Calculated properties

[PET-MAD-S 1.6 (machine-learned potential)] elpasolite cesium sodium yttrium fluoride: average volume per atom = 18 Å^3/atom
[DFT-r2SCAN] Ge3Sn in C2/m (remark: doubtful: it includes the strain energy of another functional's geometry): ΔEf = 0.1 eV atom⁻¹